Simulation summary

Compound & Case & Method & Remark & Ga–H bond length in charge state 0 [Å] & Harmonic ν(Ga-H) at charge state 0 [1/cm] & Anharmonic ν̃(Ga–H) stretch, charge state 0 [1/cm] & Harmonic Ga–²H stretching frequency, charge state 0 [1/cm] & Anharmonic Ga-deuterium stretching vibrational frequency in the 0 charge state [1/cm] \\
\hline
gallium dangling bond back-bonded to three N atoms with an H atom added, near the interface of Si$_3$N$_4$ on GaN(1$\bar{1}$00) & z = 0.6 Å into GaN, with z = 0 at interface 1 & r2SCAN & one site in one model; this method missed its lab check & 1.530 & 2063 & 2002 & 1470 & 1439 \\